formula & symmetry & case & theory & specific surface energy [J m-2] \\
\hline
(110) NiCuAl$_{2}$ surface & P4/mmm & film thickness 8.2 Å & DFT (PBEsol) & 1.48 \\